{"compound": "near-interface H interstitial in the o-HfO₂(100)/a-SiO₂ stack", "system": "0.7 Å from interface 1 in a-SiO₂, bonded to 1 O for q = +1 and to 1 Si for q = -1", "method": "HISS", "remark": "one site in one model; the same calculation in HSE06 missed its lab check", "E(+1/-1) − E_v, orthorhombic HfO₂ [eV]": 4.81}